Simulation summary

2-atom Bi cluster on bare NiSi(010), in the setting Pnma, whose b is the shortest axis, most stable isomer identified, with any surface reaction; r2SCAN+rVV10 (remark: may include a change of the surface itself; it reacts with the surface, and a lower structure may well be missing; the thin slab distorts; the surface is metastable, as it has a lower form); shortest Bi-Bi distance within the cluster 3.86 Å; shortest distance to a surface Si atom 2.62 Å; net Bader charge on the cluster 0.34 e; net Hirshfeld spin moment on the cluster 0.0 μB; adhesion energy against the free cluster frozen in this shape (positive if bound) 6.44 eV
a-HfO2 (6.7 OH/nm²), reaction [C5H13O2Si]* + Ru(tmm)(CO)3 → [C5H13O2Si]Ru(tmm)(CO)2* + CO (Ru(tmm)(CO)3 = tricarbonyl(trimethylenemethane)ruthenium) at a full inhibitor layer of trimethoxy(propyl)silane (bound by Si(nPr)(OMe)3 + H* → SiC5H13O2* + CH4O; 2.5 per nm²), less one molecule per cell,, 1.19 nm² periodic slab, gas held at 10 Pa; transition-state theory on r2SCAN+rVV10 (remark: not checked against measurements; an unconfirmed saddle; one patch of a glass that a learned potential made; with estimated vibrations); log10 of the net rate per site in s⁻¹, ignoring competing reactions (150 °C) -15.5; log10 of the net rate per site in s⁻¹, ignoring competing reactions (250 °C) -12.9; log10 of the net rate per site in s⁻¹, ignoring competing reactions (350 °C) -11.1